DFT results

orthorhombic C4Mo3W (#44) was studied in optB88-vdW, where its density of states within about 0.2 eV of the Fermi level equals 0.196 states/eV per atom.